First-principles data

[PET-OMAD-S (machine-learned potential)] InIr3 [I4/mmm]: elastic constant C44 = 181.4 GPa, Poisson's ratio from the Hill-averaged bulk and shear moduli = 0.311, polycrystalline P-wave velocity = 5.257 km s⁻¹, transverse sound velocity v_t of the polycrystalline aggregate = 2.751 km s⁻¹, elastic Debye temperature θ_D = 370.4 K
[r²SCAN+rVV10] B19 AuTi martensite, (001)-plane biaxial strain: +1.5% (remark: doubtful: the average over energy may be far from the value at the Fermi level itself, and can even change the other way): density of states within about 0.2 eV of the Fermi energy = 0.752 states/eV per atom